Calculated properties

A pair of hydrogen and nitrogen interstitials in Ir in Fm-3m, #225 (supercell: 108 sites, separation: 2.20 Å, shared host neighbors: none, Ir neighbors: 3 for H, 4 for N) was studied in DFT (r2SCAN) (remark: not checked against measurements), where its pair binding energy (positive when binding is favorable) equals 0.074 eV. Within DFT (r2SCAN), the substitutional-interstitial V-C pair (V on the Cu site) in Cu in Fm-3m, #225 (108 atoms in the defect-free supercell) (remark: not checked against measurements) is found to have an E_bind for the most energetically favourable geometry found (positive if bound) of 0.994 eV. one C atom on free-standing monolayer 1H-WSe2 with two Se vacancies, one in each face and as close as they can be was studied in rev-vdW-DF2 on r2SCAN+rVV10 geometries (remark: barely checked against measurements), where its energy required to remove the atom from its most stable site to the free-atom state equals 8.17 eV. Within rev-vdW-DF2 on r2SCAN+rVV10 geometries, one O atom on free-standing monolayer h-BN with a single B vacancy whose 3 rim atoms are replaced by O (remark: barely checked against measurements) is found to have an energy required to remove the atom from its most stable site to the free-atom state of 2.09 eV, a relative energy at the most stable site, ½ O2 reference of 0.98 eV and an energy of the deepest site relative to adsorption on the pristine sheet of -0.15 eV. Within RPBE on r2SCAN+rVV10 geometries, one Ta atom on free-standing monolayer 1H-MoTe2 with O in place of one Te of the upper face (remark: the same calculation in r2SCAN+rVV10 missed its lab check) is found to have a −ΔE_ads at the most stable site, relative to the free atom of 5.70 eV and an energy of the lowest-energy site referenced to the adatom on the pristine sheet of -4.03 eV. single Sc atom on freestanding 1T-HfS2 monolayer with two S vacancies at nearest sites on opposite faces was studied in r2SCAN+rVV10 (remark: this method missed its lab check; a site away from the opening is lower), where its −ΔE_ads at the most stable site, relative to the free atom equals 4.62 eV, its relative energy of the deepest site (zero: Sc atom in its bulk) equals -0.42 eV and its energy of the lowest-energy site referenced to the adatom on the pristine sheet equals -0.36 eV. Hf adatom on free-standing 1L 1H-MoSe2 with a MoSe6 nanopore (one Mo and all six Se bonded to it absent) was studied in rev-vdW-DF2 on r2SCAN+rVV10 geometries (remark: the same calculation in r2SCAN+rVV10 missed its lab check; the empty opening is metastable), where its −ΔE_ads at the most stable site, relative to the free atom equals 9.02 eV, its energy at the top of the pass-through barrier, relative to the atom far from the sheet equals -8.58 eV, its energy of the lowest-energy site referenced to the adatom on the pristine sheet equals -6.92 eV and its energy relative to an adatom on the pristine sheet at the transition state for passing through equals -6.47 eV. 1H-MoSe2 monolayer, free-standing, with one top-side Se point vacancy and one Nb atom was studied in r2SCAN+rVV10 (remark: this method missed its lab check), where its −ΔE_ads at the most stable site, relative to the free atom equals 5.56 eV, its relative energy of the deepest site (zero: Nb atom in its bulk) equals 1.20 eV and its energy of the lowest-energy site referenced to the adatom on the pristine sheet equals -3.37 eV. Within PBEsol on rescaled r2SCAN geometries, the substitutional Mn-Ti pair (both on Al sites) in Al in Fm-3m, #225 (108-site cell, d_pair = 3.92 Å, site-to-site distance 3.99 Å, 4 host neighbors in common) (remark: the same calculation in r2SCAN missed its lab check on indium's pairs in Cu and Ag; may not be converged with the k-mesh) is found to have a pair binding energy (positive when binding is favorable) of 0.019 eV. Within RPBE on r2SCAN+rVV10 geometries, one Pb atom on substrate-free monolayer 1H-MoSe2 with a Mo-centred vacancy including three of its first-shell Se atoms (cut from the top face) (remark: the same calculation in r2SCAN+rVV10 missed its lab check) is found to have a −ΔE_ads at the most stable site, relative to the free atom of 2.21 eV, an energy at the top of the pass-through barrier, relative to the atom far from the sheet of -1.26 eV, an energy of the lowest-energy site referenced to the adatom on the pristine sheet of -1.66 eV and an energy relative to an adatom on the pristine sheet at the transition state for passing through of -0.71 eV. Within rev-vdW-DF2 on r2SCAN+rVV10 geometries, an isolated Se atom on free-standing pristine single-layer 1H-WSe2 (remark: barely checked against measurements) is found to have an energy required to remove the atom from its most stable site to the free-atom state of 1.44 eV. one Cs atom on free-standing monolayer 1H-MoTe2 with one Mo vacancy was studied in HSE06+rVV10 on r2SCAN+rVV10 geometries (remark: the same calculation in r2SCAN+rVV10 missed its lab check), where its −ΔE_ads at the most stable site, relative to the free atom equals 2.67 eV, its energy at the top of the pass-through barrier, relative to the atom far from the sheet equals 0.85 eV, its energy of the lowest-energy site referenced to the adatom on the pristine sheet equals -0.88 eV and its energy relative to an adatom on the pristine sheet at the transition state for passing through equals 2.64 eV. Within DFT (r2SCAN), the complex of two titanium atoms replacing two rhodium atoms in Rh in Fm-3m, #225 (108-site cell, d_pair = 3.78 Å, site-to-site distance 3.81 Å, 4 host neighbors in common) (remark: this method missed its lab check on indium's pairs in Cu and Ag; the interaction reaches far, so further shells and periodic images may matter) is found to have a pair binding energy (positive when binding is favorable) of -0.071 eV. one Sr atom on free-standing monolayer 1T-ZrS2 with two S vacancies, one in each face and as close as they can be was studied in HSE06+rVV10 on r2SCAN+rVV10 geometries (remark: the same calculation in r2SCAN+rVV10 missed its lab check; includes a lasting relaxation of the sheet; the empty opening is metastable), where its −ΔE_ads at the most stable site, relative to the free atom equals 3.46 eV, its energy at the top of the pass-through barrier, relative to the atom far from the sheet equals -2.18 eV, its energy of the lowest-energy site referenced to the adatom on the pristine sheet equals 0.28 eV and its energy relative to an adatom on the pristine sheet at the transition state for passing through equals 1.55 eV. Within DFT (r2SCAN), the Ti_Al-H_i pair in RuAl in Pm-3m, #221 (CsCl prototype, 108-site supercell, pair distance 1.90 Å, 2 common host neighbours, H coordinated by 2 Ru and 1 Al) (remark: not checked against measurements) is found to have a pair binding energy (positive when binding is favorable) of 0.149 eV. Within HSE06+rVV10 on r2SCAN+rVV10 geometries, single Sc atom on free-standing monolayer 1H-WS2 with one S of the top layer substituted by O (remark: the same calculation in r2SCAN+rVV10 missed its lab check) is found to have a −ΔE_ads at the most stable site, relative to the free atom of 2.92 eV, an energy at the top of the pass-through barrier, relative to the atom far from the sheet of 1.21 eV, an energy of the lowest-energy site referenced to the adatom on the pristine sheet of -1.49 eV and an energy relative to an adatom on the pristine sheet at the transition state for passing through of 2.65 eV. Within RPBE on rescaled r2SCAN geometries, the C-H complex (off-center substitutional C at the Ni site, interstitial H) in NiSi in Pnma, #62 (MnP structure type, 96 lattice sites, pair separation 2.28 Å, no common host nearest neighbours, C with 4 Si and 1 Ni nearest neighbours, H with 2 Ni and 1 Si) (remark: not checked against measurements; may include binding to the vacancy beside C; the interaction reaches far, so further shells and periodic images may matter) is found to have a pair binding energy (positive when binding is favorable) of 0.274 eV. Within PBEsol on rescaled r2SCAN geometries, the Ta-C pair (Ta on Mo's site and interstitial C) in Mo in Im-3m (108-site supercell, 3.53 Å apart, sharing 2 host neighbours, C beside 6 Mo) (remark: not checked against measurements) is found to have a pair binding energy (positive when binding is favorable) of 0.048 eV. Within HSE06+rVV10 on r2SCAN+rVV10 geometries, one In adatom on freestanding perfect 1H-WSe2 monolayer with the in-plane lattice expanded by 6% biaxially (remark: the same calculation in r2SCAN+rVV10 missed its lab check) is found to have a −ΔE_ads at the most stable site, relative to the free atom of 1.81 eV and an energy at the top of the pass-through barrier, relative to the atom far from the sheet of 0.57 eV. Within PBEsol on rescaled r2SCAN geometries, the Cu_Ru-B_i pair in Ru in P6_3/mmc, #194 (96-site supercell, pair separation 1.94 Å, 2 common host neighbors, B coordinated by 5 Ru) (remark: not checked against measurements) is found to have a pair binding energy (positive when binding is favorable) of 0.246 eV. one Br atom on free-standing monolayer 1H-WSe2 with two Se vacancies, one in each face and as close as they can be was studied in RPBE-D3(0) on r2SCAN+rVV10 geometries (remark: barely checked against measurements), where its energy required to remove the atom from its most stable site to the free-atom state equals 2.18 eV, its relative energy at the most stable site, ½ Br2 reference equals -1.06 eV and its energy of the deepest site relative to adsorption on the pristine sheet equals -1.29 eV. a single Sr atom adsorbed on a free-standing 1H-MoS2 monolayer containing one substitutional Re at one Mo site was studied in rev-vdW-DF2 on r2SCAN+rVV10 geometries (remark: the same calculation in r2SCAN+rVV10 missed its lab check), where its −ΔE_ads at the most stable site, relative to the free atom equals 1.59 eV, its energy at the top of the pass-through barrier, relative to the atom far from the sheet equals 5.85 eV, its energy of the lowest-energy site referenced to the adatom on the pristine sheet equals -0.29 eV and its energy relative to an adatom on the pristine sheet at the transition state for passing through equals 7.15 eV. one Ta adatom on freestanding monolayer h-BN with a single V_B, in-plane lattice expanded by 2% biaxially was studied in r2SCAN+rVV10 (remark: this method missed its lab check), where its −ΔE_ads at the most stable site, relative to the free atom equals 11.91 eV, its energy at the top of the pass-through barrier, relative to the atom far from the sheet equals -11.23 eV, its relative energy of the deepest site (zero: Ta atom in its bulk) equals -3.61 eV, its ΔETS for passing through the sheet (ref. bulk Ta) equals -2.93 eV, its energy of the lowest-energy site referenced to the adatom on the pristine sheet equals -11.00 eV and its energy relative to an adatom on the pristine sheet at the transition state for passing through equals -10.32 eV. a single Cd adatom on free-standing graphene containing a reconstructed V2(555-777) divacancy was studied in RPBE on r2SCAN+rVV10 geometries (remark: the same calculation in r2SCAN+rVV10 missed its lab check), where its −ΔE_ads at the most stable site, relative to the free atom equals -0.13 eV, its energy at the top of the pass-through barrier, relative to the atom far from the sheet equals 7.83 eV, its energy of the lowest-energy site referenced to the adatom on the pristine sheet equals 0.01 eV and its energy relative to an adatom on the pristine sheet at the transition state for passing through equals 7.71 eV. single Cd atom on freestanding pristine monolayer GaS was studied in r2SCAN+rVV10 (remark: this method missed its lab check), where its −ΔE_ads at the most stable site, relative to the free atom equals 0.15 eV, its energy at the top of the pass-through barrier, relative to the atom far from the sheet equals 2.56 eV, its relative energy of the deepest site (zero: Cd atom in its bulk) equals 1.18 eV and its ΔETS for passing through the sheet (ref. bulk Cd) equals 3.89 eV. one Na atom on free-standing monolayer 1H-MoS2 with one S vacancy in the top face, under 6% biaxial tensile strain was studied in HSE06+rVV10 on r2SCAN+rVV10 geometries (remark: the same calculation in r2SCAN+rVV10 missed its lab check), where its −ΔE_ads at the most stable site, relative to the free atom equals 2.79 eV, its energy at the top of the pass-through barrier, relative to the atom far from the sheet equals -0.07 eV, its energy of the lowest-energy site referenced to the adatom on the pristine sheet equals -0.24 eV and its energy relative to an adatom on the pristine sheet at the transition state for passing through equals 2.49 eV. single N atom, free-standing graphene, 21.8° tilt grain boundary of 5- and 7-rings was studied in RPBE-D3(0) on r2SCAN+rVV10 geometries (remark: barely checked against measurements), where its energy required to remove the atom from its most stable site to the free-atom state equals 2.50 eV, its relative energy at the most stable site, ½ N2 reference equals 2.53 eV and its energy of the deepest site relative to adsorption on the pristine sheet equals -1.85 eV. 1H-MoTe2 monolayer, free-standing, with one top-side Te point vacancy and one Y atom was studied in r2SCAN+rVV10 (remark: this method missed its lab check), where its −ΔE_ads at the most stable site, relative to the free atom equals 5.93 eV, its relative energy of the deepest site (zero: Y atom in its bulk) equals -1.59 eV and its energy of the lowest-energy site referenced to the adatom on the pristine sheet equals -3.91 eV. Within HSE06+rVV10 on r2SCAN+rVV10 geometries, single Cd atom on free-standing monolayer 1H-WSe2 with one Se of the top layer substituted by O (remark: the same calculation in r2SCAN+rVV10 missed its lab check) is found to have a −ΔE_ads at the most stable site, relative to the free atom of 0.43 eV, an energy at the top of the pass-through barrier, relative to the atom far from the sheet of 5.10 eV, an energy of the lowest-energy site referenced to the adatom on the pristine sheet of -0.19 eV and an energy relative to an adatom on the pristine sheet at the transition state for passing through of 5.34 eV. one Cd atom on free-standing monolayer 1H-MoTe2 with two Te vacancies, one in each face and as close as they can be was studied in HSE06+rVV10 on r2SCAN+rVV10 geometries (remark: the same calculation in r2SCAN+rVV10 missed its lab check; at its deepest site the atom has taken the place of one Mo, which it pushed off), where its −ΔE_ads at the most stable site, relative to the free atom equals 1.56 eV and its energy of the lowest-energy site referenced to the adatom on the pristine sheet equals -1.28 eV. Within rev-vdW-DF2 on r2SCAN+rVV10 geometries, Cd adatom on free-standing 1L 1H-WS2 with a WS6 nanopore (one W and all six S bonded to it absent) (remark: the same calculation in r2SCAN+rVV10 missed its lab check; the empty opening is metastable) is found to have a −ΔE_ads at the most stable site, relative to the free atom of 3.79 eV and an energy of the lowest-energy site referenced to the adatom on the pristine sheet of -3.63 eV. The Mn_Co-O_i pair in Co in Fm-3m, #225 (108-site supercell, pair separation 1.84 Å, 3 common host neighbors, O coordinated by 3 Co) was studied in DFT (r2SCAN) (remark: not checked against measurements; r2SCAN overstates cobalt's moment), where its pair binding energy (positive when binding is favorable) equals -0.851 eV.